Calculated properties

## CH3C(O)2CHC(CH3)O* dissociation to acac* and O* on Ir(211), acac: acetylacetonate
harmonic transition-state theory on r2SCAN+rVV10//rev-vdW-DF2 results
remark: the same calculation in rev-vdW-DF2 missed its lab check on barriers
log10 of the forward rate constant in s⁻¹ (200 °C): 10.8
log10 of the forward rate constant in s⁻¹ (300 °C): 11.2
log10 of the forward rate constant in s⁻¹ (400 °C): 11.6
log10 of the backward rate constant in s⁻¹ (300 °C, per site at unit coverages): -1.2

## BH2OC(CH3)(CHC(CH3)(O))(ads) → BHOC(CH3)(CHC(CH3)(O))(ads) + H(ads) on Mo(110)
harmonic transition-state theory on optB88-vdW//rev-vdW-DF2 results
remark: the same calculation in rev-vdW-DF2 missed its lab check on barriers
log10 of the forward rate constant in s⁻¹ (200 °C): 11.5
log10 of the forward rate constant in s⁻¹ (300 °C): 11.9
log10 of the forward rate constant in s⁻¹ (400 °C): 12.3
log10 of the backward rate constant in s⁻¹ (300 °C, per site at unit coverages): 9.0
log10 of the reaction probability per collision from the gas (300 °C): 0.0

## the reaction SiCl3* → SiCl2* + Cl* on Ni(111)
harmonic transition-state theory on rev-vdW-DF2 results
remark: this method missed its lab check on barriers
log10 of the forward rate constant in s⁻¹ (200 °C): 12.0
log10 of the forward rate constant in s⁻¹ (300 °C): 12.1
log10 of the forward rate constant in s⁻¹ (400 °C): 12.1
log10 of the backward rate constant in s⁻¹ (300 °C, per site at unit coverages): 6.9

## the reaction Ru(C6H6)(chd)* → Ru(chd)* + C6H6* on Ru(0001), chd: 1,3-cyclohexadiene
harmonic transition-state theory on RPBE//rev-vdW-DF2 results
remark: the path may rise further; only an estimate, as no saddle converged; the reactant is unbound in this method, so this means little
log10 of the forward rate constant in s⁻¹ (200 °C): -0.3
log10 of the forward rate constant in s⁻¹ (300 °C): 1.9
log10 of the forward rate constant in s⁻¹ (400 °C): 3.5